Simulation summary

## reaction HCl* → Cl* + H* on Al-terminated θ-CuAl2(001) precovered with 9.6 Cl per nm², cell cross-section 1.46 nm^2
harmonic transition-state theory on rev-vdW-DF2 results
remark: this method missed its lab check on clean surfaces' barriers; the surface itself rearranges; the layer has a lower arrangement that the search missed; may include a further rebuilding of the surface
log10 of the rate constant of the forward reaction in s⁻¹ at 200 °C: 6.1
log10 of the rate constant of the forward reaction in s⁻¹ at 300 °C: 7.1
log10 of the rate constant of the forward reaction in s⁻¹ at 400 °C: 7.8

## dibarium nitride (Ba$_{2}$N) in R$\bar{3}$m, r2SCAN-relaxed structure
HSE06 + Boltzmann transport with a constant mean free path results
remark: the same calculation in r2SCAN missed its lab check; without dispersion, so weakly bound layers or chains may lie too far apart; so anisotropic that a polycrystal's value can lie far from the mean; numerically unsure, as it hardly conducts in one direction
295 K ordinary Hall coeff. (low field, B along a, − for electrons, + for holes): -4.83 ×10⁻¹⁰ m³/C
295 K low-field ordinary Hall coefficient (B along c, electrons negative, holes positive): -6.39 ×10⁻¹⁰ m³/C
orientationally averaged weak-field ordinary Hall coefficient at 295 K: -5.35 ×10⁻¹⁰ m³/C

## tantalum (Ta) in Im$\bar{3}$m, $\mathrm{Ca_{Ta}}$
r2SCAN results
point-defect relaxation volume from a 216-site supercell calculation: 8.8 Å^3
shortest defect–Ta distance: 2.99 Å
net atomic charge of the Ca defect atom from Bader analysis: 1.11 e

## InGaZnO4 in P2/m, Os on Ga's site, Ga and Zn ordered in rows, charge +2, spin 1/2, about Cs symmetry, nucleus: Zn with 4 O at 1.92 to 2.05 Å, 3.26 Å from the atom with the most spin, mean of 2 alike
HSE06 results
⁶⁷Zn quadrupolar coupling constant C$_{Q}$: 13.7 MHz
asymmetry parameter η: 0.62
integrated spin magnetization in the atom's Voronoi volume: 0.004 electrons
PAW-sphere s spin population of the atom: 0.002 electrons
p-orbital spin population in the atom's PAW sphere: 0.002 electrons
d-projected spin magnetization within the atom's PAW sphere: 0.001 electrons

## short-circuited W(110)/Hf$_{0.5}$Zr$_{0.5}$O$_{2}$(001)/W(110) capacitor with a polar Pca2_1 film, single-domain ordered alloy 8 cation planes thick, atomically sharp interfaces, body-centered cubic tungsten strained to the film, polarization measured from cubic fluorite, top contact with 1/2 additional hydrogen atoms per outermost cation
TASK on r²SCAN+rVV10 geometries results
remark: not checked against measurements
interface-averaged electron Schottky barrier in the up-polarized state minus that in the down-polarized state: -0.21 eV

## CH$_{3}$NHCH$_{2}$ on the Al/Co-terminated (110) surface of CoAl
RPBE//rev-vdW-DF2 results
remark: the same calculation in rev-vdW-DF2 missed its lab check
reaction energy to form it from the gases CH$_{4}$, NH$_{3}$ and H$_{2}$: 2.38 eV

## HCHO* decomposition to CH$_{2}$* + O* on the Si termination of C49-TiSi$_{2}$(021) in the a < c < b cell setting
rev-vdW-DF2 results
remark: this method missed its lab check
transition-state energy referenced to the vapour-phase reactant: -1.35 eV

## SiCl$_{2}$I on tetragonal WSi$_{2}$(112) with Si termination
RPBE//rev-vdW-DF2 results
remark: the same calculation in rev-vdW-DF2 missed its lab check
formation energy ΔE$_{f}$ with respect to gaseous HCl, SiH$_{4}$, HI and H$_{2}$: -2.56 eV